gaseous Y(SiH3)3, name: tris(silyl)yttrium; binary-encounter-Bethe (BEB) theory on G0W0 levels//ωB97X-D3(BJ) (remark: not checked against measurements); k_ion (Maxwellian electrons, kBT = 2 eV): 1.3e-15 m³/s; k_ion (Maxwellian electrons, kBT = 3 eV): 8.4e-15 m³/s; k_ion (Maxwellian electrons, kBT = 5 eV): 4.5e-14 m³/s; k_ion (Maxwellian electrons, kBT = 10 eV): 1.9e-13 m³/s
gaseous MgCp(SMe), name: (cyclopentadienyl)(methanethiolato)magnesium; binary-encounter-Bethe (BEB) theory on G0W0 levels//ωB97X-D3(BJ) (remark: not checked against measurements); k_ion (Maxwellian electrons, kBT = 2 eV): 1.2e-15 m³/s; k_ion (Maxwellian electrons, kBT = 3 eV): 7.5e-15 m³/s; k_ion (Maxwellian electrons, kBT = 5 eV): 4e-14 m³/s; k_ion (Maxwellian electrons, kBT = 10 eV): 1.8e-13 m³/s
gaseous Mo(NtBu)2Br2, name: dibromobis(tert-butylimido)molybdenum; binary-encounter-Bethe (BEB) theory on Hartree-Fock orbitals with an ωB97M-V threshold (remark: not checked against measurements); k_ion (Maxwellian electrons, kBT = 2 eV): 7.5e-16 m³/s; k_ion (Maxwellian electrons, kBT = 3 eV): 6.4e-15 m³/s
gaseous TaF2Cl3, name: trichlorodifluorotantalum; binary-encounter-Bethe (BEB) theory on G0W0 levels//ωB97X-D3(BJ) (remark: not checked against measurements); k_ion (Maxwellian electrons, kBT = 2 eV): 1.5e-16 m³/s; k_ion (Maxwellian electrons, kBT = 3 eV): 1.8e-15 m³/s; k_ion (Maxwellian electrons, kBT = 5 eV): 1.5e-14 m³/s; k_ion (Maxwellian electrons, kBT = 10 eV): 9.4e-14 m³/s
gaseous WCl5(NEt2), name: pentachloro(diethylamido)tungsten; binary-encounter-Bethe (BEB) theory on G0W0 levels//ωB97X-D3(BJ) (remark: not checked against measurements); k_ion (Maxwellian electrons, kBT = 2 eV): 8.1e-16 m³/s; k_ion (Maxwellian electrons, kBT = 3 eV): 7.2e-15 m³/s; k_ion (Maxwellian electrons, kBT = 5 eV): 4.9e-14 m³/s; k_ion (Maxwellian electrons, kBT = 10 eV): 2.6e-13 m³/s
gaseous hfac, name: the neutral radical of the hexafluoroacetylacetonato ligand; binary-encounter-Bethe (BEB) theory on G0W0 levels//ωB97X-D3(BJ) (remark: not checked against measurements); k_ion (Maxwellian electrons, kBT = 2 eV): 7.9e-17 m³/s; k_ion (Maxwellian electrons, kBT = 3 eV): 9.9e-16 m³/s; k_ion (Maxwellian electrons, kBT = 5 eV): 9.7e-15 m³/s; k_ion (Maxwellian electrons, kBT = 10 eV): 7.4e-14 m³/s